We ran r²SCAN+D3(BJ) on the (010) face of Zn5Au (P21/m) (16.0 Å thick) and found that its mean density of states in a window of roughly ±0.2 eV centred on EF is 0.271 states/eV per atom. We ran r2SCAN on a neutral vacancy on the Ni sublattice (site 3 of 3) in GaNi4La2Si3 (P-4m2) (30-site supercell, all Δμ = 0 relative to the elemental phases) and found that its E_form is 1.32 eV.